| crystal | symmetry | system | experiment | method | remark | result |
|---|---|---|---|---|---|---|
| YTlPbI6 | P312 | - | - | evGW0@r2SCAN | - | calculated smallest direct gap 4.663 eV |
| MoOBr4 | P1 | - | - | SevenNet-0+D3(BJ) (machine-learned potential) | doubtful | highest zone-centre vibration of the computed cell 759.2 cm⁻¹ |
| wurtzite AlP | - | at p = 1.5 GPa | AlP (zinc blende, F-43m) at ambient pressure: band gap 2.43 eV (298 K) | DFT (r2SCAN) | - | calculated band gap 2.29 eV |
| ordered Ta0.5Nb0.5Si2 | Cm | - | - | WC | - | calculated band gap 0.00 eV |